DFT results

At the r²SCAN level, magnesium at the symmetric [-111] tilt boundary Σ7 (321) of bcc molybdenum (substituting for Mo, 1.08 solute atoms per nm²) shows a d_min(Mg-Mo) of 2.78 Å, a Bader-analysis charge state of the magnesium solute (negative = electrons gained) of 1.56 e and a grain boundary expansion relative to the clean boundary, measured along the boundary normal of 0.02 Å.